Computed values

amorphous InGaZnO4 of low density (5.53 g/cm³), O atom (bonded to 2 In and 1 Ga; to 3 In and 1 Ga without the defect; 2.33 Å from the defect) at interstitial H (charge -1; as a hydroxyl; nearest metals Zn at 2.4 Å, Ga at 2.5 Å, In at 2.5 Å, In at 2.8 Å and Ga at 3.2 Å) by DFT (r2SCAN) (remark: not checked against measurements; a learned potential made the glass; metals trap two of the electrons, and in HSE06 such forms are almost never as stable as charge +1; includes a lasting rearrangement of the glass; without the cell's charged background, about 0.2 eV higher per unit of positive charge; with the core hole its sign may differ) -> initial-state chemical shift of the O 1s binding energy from its mean in the defect-free film -0.14 eV, O 1s BE shift (initial state only, same atom, defective minus pristine) -0.14 eV